Simulation summary

| compound | space group | case | theory | remark | average DOS within approximately ±0.4 eV of the Fermi level [states/eV per atom] |
|---|---|---|---|---|---|
| Hf2Te3 | R-3 | bromine-on-tellurium substitution (Br_Te), 1 of 18 replaced | DFT-PBEsol | - | 0.472 |
| SrMo6Se8 | R-3 | Cr substituting for Mo, 1 in 12 | DFT-HSE06 | doubtful: the cells may differ in a second way, such as a distortion that only some of them made, so their differences needn't come from the stated change | 0.259 |
| ordered ScRu2Ga0.5Al0.5 | P4/mmm | neutral scandium vacancy (V_Sc) (site 2 of 2), 32 atoms per supercell | DFT-PBEsol | - | 0.814 |
| Bi2SnPd6 | Cm | gallium-on-tin substitution (Ga_Sn), 1 of 4 replaced | r²SCAN+SOC | - | 0.380 |
| CaCu4P2 | R-3m | O substituting for P, 1 in 8 | MS-PBEl | - | 0.203 |
| Rh3Ga2Al2 | R-3m | Pb substituting for Al, 1 in 8 | DFT-PBEsol | - | 0.411 |
| Sc3C2 | P-3m1 | neutral scandium vacancy (V_Sc) (3-fold site), 35 atoms per supercell | DFT-r2SCAN | - | 0.401 |
| Ba3Pd4Au4 | I-42m | - | rev-vdW-DF2 | doubtful: the average over energy may be far from the value at the Fermi level itself, and can even change the other way | 0.315 |